DFT results

1. a-GaZnO (Ga:Zn = 1:5), Zn atom (bonded to 4 O; 2.76 Å from the defect) at an O vacancy (charge +2; the missing O was bonded to 4 Zn; nearest metals Zn at 2.1 Å, Zn at 2.6 Å, Zn at 2.7 Å, Zn at 2.8 Å and Zn at 3.4 Å): r2SCAN (remark: not checked against measurements; a learned potential made the glass; without the cell's charged background, about 0.2 eV higher per unit of positive charge; with the core hole its sign may differ) Zn 1s binding energy shift without final-state effects, relative to the Zn average in the defect-free film 0.39 eV, initial-state contribution to the Zn 1s binding energy shift, referenced to the same atom with no defect present 0.69 eV
2. Si₃N₄/Si(111), N atom (bonded to 1 H at 1.01 Å and 2 Si at 1.69 to 1.73 Å; 3.2 Å from the defect's centre; 5.0 Å into the amorphous Si3N4 from the other interface) at an N vacancy (charge 0; spin moment 1 μB; 4.2 Å into the amorphous Si3N4 from the interface) in a stack: r2SCAN ΔSCF on HSE06 geometries (remark: atoms' shifts narrowly missed their lab check; one small model of the interface; the mean of any spin-split line; atoms move off their sites) defect-induced shift in the N 1s binding energy of the same atom -2.00 eV
3. a shorted capacitor of polar (Pca21) Hf0.5Zr0.5O2 (001) between Mo-ended MoN(0001) electrodes, 8 cation planes thick, ordered alloy, NiAs-type MoN strained to fit the film, abrupt single-domain model, polarization counted from cubic fluorite: spin-polarized r2SCAN+rVV10 on geometries relaxed without spin (remark: the same calculation in r2SCAN+rVV10 missed its lab check; the electrode is strained by up to 8.1%; includes any change in the interface's bonding) switching-induced shift of the electron injection barrier (P away from minus toward the electrode) -0.88 eV
4. a-InGaO (In:Ga = 1:5), O atom (bonded to 2 In and 2 Ga; 2.96 Å from the defect) at interstitial H (charge +1; as a hydroxyl; nearest metals Ga at 2.3 Å, In at 2.6 Å, Ga at 2.7 Å, In at 2.9 Å and In at 2.9 Å): r2SCAN (remark: not checked against measurements; a learned potential made the glass; without the cell's charged background, about 0.2 eV higher per unit of positive charge; with the core hole its sign may differ) O 1s binding energy shift without final-state effects, relative to the O average in the defect-free film 0.67 eV, initial-state contribution to the O 1s binding energy shift, referenced to the same atom with no defect present 0.18 eV
5. isolated slab with 6 metal-atom layers built from bulk ferroelectric Pca21 ZrO₂ in the (100) orientation, Dy-doped in the second cation plane, 2 Zr replaced and 1 O removed per 1×2 cell of 51 Å², no adsorbates, polar axis c: r2SCAN+rVV10 (remark: not checked against measurements; the doped film is only metastable) mean effective co-ordination number of dysprosium 5.9, mean distance from Dy to its bonded neighbours 2.237 Å, average net Bader charge per Dy atom 2.08 e, min. Dy–Dy pair distance 3.72 Å, d_min(Dy–V_O) 2.02 Å, mean change of the bond vectors well away from the dopants 0.03 Å
6. second TS of Si-N bond scission by the H₂PO₄⁻ ion in aqueous solution (Si(NHSiH₃)₂(NH₂)-NH₂ cluster model of silicon nitride), 3 further explicit waters, etchant at 1 mol/L, associative path; at this point: H transfer: ωB97M-V/SMD//B3LYP-D4 WBI of the Si–N bond to the leaving group 0.39, charge of the central Si in Knizia's intrinsic atomic orbital scheme 1.72 e, IAO charge q(N) of the leaving atom -0.77 e
7. near-interface C_O plus F in an a-HfO₂/a-InGaZnO₄ stack, in the amorphous InGaZnO₄, 0.9 Å away from interface 1: r2SCAN (remark: one site in one model; not checked against measurements) energy released on binding a free F atom, with the defect in charge state -1 both before and after 4.55 eV
8. a shorted capacitor of polar (Pca21) Hf0.5Zr0.5O2 (001) between Si-ended CoSi2(001) electrodes, 8 cation planes thick, ordered alloy, fluorite-type CoSi2 strained to fit the film, abrupt single-domain model, polarization counted from cubic fluorite, with 1/2 O removed for each outermost cation at its top interface, polarized away from the top interface, at the interface that the polarization points toward: r2SCAN+rVV10 (remark: not checked against measurements; the electrode is strained by up to 5.1%) N_contacts/A for Zr(film)–Si(electrode) 15.1 per nm², minimum distance between Zr in the film and Si in the electrode 2.83 Å, average Zr(film)–Si(electrode) bond length 2.93 Å
9. amorphous In-Zn oxide (In:Zn = 1:1), In atom (neighbours O at 2.11, 2.15, 2.26 and 2.28 Å; H at 1.76 Å; nearest metal Zn at 3.00 Å; 1.76 Å from the defect) at an O vacancy with one H 4.2 Å away (charge +1; as H on metal; the missing O was bonded to 3 In and 1 Zn; the metals nearest to the vacant site are In at 2.0 Å, In at 2.3 Å, In at 2.5 Å, Zn at 2.6 Å and Zn at 2.6 Å): HSE06 ΔSCF on r2SCAN geometries (remark: not checked against measurements; a learned potential made the glass; without the cell's charged background, about 0.2 eV higher per unit of positive charge) In 3d BE shift vs. mean In BE of the defect-free film -0.01 eV
10. α-Al2O3 [R-3c], Ga on Al's site next to La on Al's site, in its lowest form at each charge: DD-r2SCAN (remark: its two charges lie on unlike sites or axes; not checked against measurements) (1+/0) donor level above the valence band 1.80 eV, pressure dependence of the (+1/0) level above EV, d(ET − EV)/dP -5 meV/GPa, pressure derivative of the (+1/0) level depth below the conduction-band minimum 55 meV/GPa
11. reaction Ni(cyclo[C(CHCH3)CHCHCHCH])(EtCp)* → Ni(EtCp)* + cyclo[C(CHCH3)CHCHCHCH]* on Al-terminated Ni2Al3(10-11): harmonic transition-state theory on rev-vdW-DF2 (remark: this method missed its lab check on barriers) lg(k_fwd/s⁻¹) at 200 °C 9.6, lg(k_fwd/s⁻¹) at 300 °C 10.1, lg(k_fwd/s⁻¹) at 400 °C 10.5, common logarithm of the rate constant of the back reaction in s⁻¹ per site, at 300 °C and unit coverages 2.5
12. AlOs [Pm3̄m], freestanding 0.96-nm-diameter nanowire oriented along the [100] direction, periodic Al₈Os₈ cell of 16 atoms, current parallel to the wire, at 300 K: PBEsol on rescaled r2SCAN geometries (remark: not checked against measurements; partly reconstructed from the ideal cut) conductance in the ballistic limit 11.2 G₀, ballistic Landauer conductance per cross-sectional area G/A 1.21 ×10¹⁵ S/m², ballistic conductance per unit area normalised by its bulk value 0.960, conductivity relative to bulk at the same constant relaxation time 0.539